Computed values

| Formula | Symmetry | System | Method | Remark | Result |
|---|---|---|---|---|---|
| an extra O atom in amorphous Ti35Si22N43 | - | mean over cells, without zero-point energy | RPBE on rescaled r2SCAN geometries | not checked against measurements; a most stable site has a host atom moved to another place, and a lower one may have been missed; a site's energy may be too low, if the glass itself settled; a cell of the glass isn't fully settled; the settled glass's own saddles weren't calculated, which makes the barrier unsure; for H in metallic glasses such barriers are mostly above the measured ones; a learned potential made the glass | activation energy of the diffusion coefficient 2.29 eV |
| monoclinic ZrO₂ | No. 14 | (N_O–Al_Zr) defect complex, charge +3, spin 1/2, on the O site with 3 Zr at a mean 2.09 Å, about C1 symmetry, nucleus: O with 1 N at 1.30 Å and 2 Zr at 2.18 to 2.40 Å, 1.3 Å from the atom with the most spin | r2SCAN on HSE06 geometries | - | C_Q(¹⁷O) -11.5 MHz; Voronoi atomic spin population ρ 0.233 electrons |
| bare Ru(0001) surface | - | band of the C-O stretch of O bonded to C and Ru (the lower in wavenumber of 2 such; one mode per cell) at the reacting site after the step W(CO)6 → W(CO)5* + CO*, simulation cell of 1.0 nm² | DFT-PBEsol | such values missed their lab check in r2SCAN+rVV10; the product may have lower forms | harmonic vibrational wavenumber ν̃ 1474 1/cm |
| amorphous ternary oxide containing gallium and zinc in a mole ratio of 2 to 1 | - | Ga atom (neighbours O at 1.83, 1.87 and 1.91 Å; H at 1.65 Å; nearest metal Zn at 2.89 Å; 1.65 Å from the defect) at an O vacancy holding one H (charge -1; as H on metal; the missing O was bonded to 2 Ga and 1 Zn; nearest metals Ga at 1.4 Å, Zn at 1.8 Å, Ga at 2.2 Å, Ga at 3.1 Å and Ga at 3.2 Å) | LAK on r2SCAN geometries | such values missed their lab check; a learned potential made the glass; metals trap two of the electrons | ⁷¹Ga quadrupole coupling constant (C_Q) 26.0 MHz; quadrupolar asymmetry parameter η_Q 0.58 |
| Ga₂O₃ (amorphous) | - | O atom (bonded to 3 Ga; 3.48 Å from the defect) at an O vacancy (charge +2; the missing O was bonded to 3 Ga; nearest metals Ga at 1.9 Å, Ga at 2.4 Å, Ga at 2.7 Å, Ga at 3.0 Å and Ga at 3.2 Å) | HSE06 on r2SCAN geometries | such values missed their lab check; a learned potential made the glass | ¹⁷O quadrupole coupling C_Q (eQV_zz/h) 5.31 MHz |
| reaction O₃* → O₂* + O* on Rh(211) precovered with 1.7 hfac per nm² | - | 1.78 nm² cell, hfac: hexafluoroacetylacetonate | r2SCAN+rVV10//rev-vdW-DF2 | the same calculation in rev-vdW-DF2 missed its lab check on clean surfaces' barriers; it may split as it lands; the layer has a lower arrangement that the search missed; the search may have missed a lower arrangement of the layer; the slab's lower magnetic state isn't used | intrinsic activation energy of the surface step, from the adsorbed reactant 0.04 eV |
| SiMe3Cl adsorbed on fluorinated bixbyite In2O3(111), with 10.1 F per nm² | - | coverage 0.56 per nm², reacted: split into SiC3H9 (on F) and Cl (on In), 1 Si-Cl bond opened | RPBE-D3//r2SCAN+rVV10 | not checked against measurements; one of several forms of this termination; other products may be lower | energy change on reactive adsorption of the gas-phase molecule (negative if exothermic) -1.44 eV |
| amorphous ternary oxide containing gallium and zinc in a mole ratio of 5 to 1 | - | O atom (bonded to 4 Ga; 3.01 Å from the defect) at an O vacancy (charge +2; the missing O was bonded to 3 Ga; nearest metals Ga at 1.8 Å, Ga at 2.0 Å, Ga at 2.4 Å, Ga at 3.2 Å and Ga at 3.2 Å) | DFT-r2SCAN | not checked against measurements; a learned potential made the glass; without the cell's charged background, about 0.2 eV higher per unit of positive charge; with the core hole its sign may differ | ΔE_B(O 1s, initial state) with respect to the pristine-film O average 0.06 eV; initial-state O 1s core-level binding energy shift relative to the same atom in the defect-free structure 0.20 eV |
| reaction in water with HCl and Sn(OH)(CH₃)₂(OSn(OH)₂(CH₃)) as reactants and SnCl(OH)(CH₃)₂ and Sn(OH)₃(CH₃) as products | - | undissociated solutes at 1 mol L⁻¹ in pure water, no explicit solvent molecules | r2SCAN-D4/SMD//B3LYP-D4 | checked against only a few measurements | reaction free energy at 25 °C -76.8 kJ/mol |
| amorphous oxide with a metal composition of In:Ga:Zn = 3:2:1 | - | In atom (bonded to 6 O; 3.81 Å from the defect) at an O vacancy holding one H (charge -1; as H on metal; the missing O was bonded to 1 In, 1 Ga and 1 Zn; nearest metals Zn at 1.9 Å, Ga at 1.9 Å, In at 2.2 Å, Ga at 3.2 Å and In at 3.7 Å) | DFT-r2SCAN | not checked against measurements; a learned potential made the glass; metals trap two of the electrons, and in HSE06 such forms are almost never as stable as charge +1; without the cell's charged background, about 0.2 eV higher per unit of positive charge; with the core hole its sign may differ | ΔE_B(In 1s, initial state) with respect to the pristine-film In average -0.17 eV; initial-state In 1s core-level binding energy shift relative to the same atom in the defect-free structure -0.31 eV |
| orthorhombic TiSi₂ | No. 63 | C49 structure, axes a < c < b, shear on (010) along [100], all other stresses relaxed | DFT-PBEsol | past the first instability in r2SCAN | τ_true at shear strain γ = 21% 17.1 GPa; τ_true at shear strain γ = 22.8% 17.3 GPa; τ_true at shear strain γ = 23.6% 17.1 GPa; τ_true at shear strain γ = 24.5% 15.8 GPa |
| exchange reaction RuHF₄(g) + BH₃(g) → RuH₂F₃(g) + BH₂F(g) | - | - | PW6B95-D3(BJ)//ωB97X-D3(BJ) (ωB97X-V for some structures) | not checked against measurements; a lower saddle may exist | transition-state enthalpy at 298 K relative to the separated reactants, quartet path, step 2 of 2 -40.4 kJ/mol |
| pristine Ag(111) | - | ordered monolayer of the phosphonic acid C11H25O3P (R-PO(OH)2 → RPO3H* + ½ H2, R = undecyl) | rev-vdW-DF2 | this kind of calculation missed its lab check | optimal packing density among 3.47, 3.97 and 4.63 (lowest energy per molecule) 3.97 molecules/nm² |
| solid Ni(tBu-dad)2 | - | molecular crystal, space group P21/c | PBE0-D4//rev-vdW-DF2 | the same calculation in rev-vdW-DF2 missed its lab check on differences between like compounds | static sublimation energy without vibrational contributions 103.9 kJ/mol; latent heat of sublimation at 298 K 101.0 kJ/mol; van der Waals (D4) contribution to the static-lattice sublimation energy 125.5 kJ/mol |
| wurtzite AlN | - | (V_N–Hf_Al) defect complex, charge +1, spin 1/2, about Cs symmetry, nucleus: N with 4 Al at 1.88 to 1.91 Å, 3.57 Å from the atom with the most spin, mean of 2 alike | DFT-HSE06 | - | p-orbital spin population in the atom's PAW sphere 0.008 electrons |
| wurtzite GaN | - | Na_Ga, charge -1, Cs but nearly C3v symmetry, local vibrational mode: the 8th highest of 8, mostly of atoms other than the defect's Na, in a phonon gap | DFT-r2SCAN | its lab check passed, but had no case like this; a nearby empty level may soften the modes too much | isotopic shift in harmonic frequency on replacing ¹⁴N with ¹⁵N at a site 2.22 Å from the defect's Na -11.6 1/cm |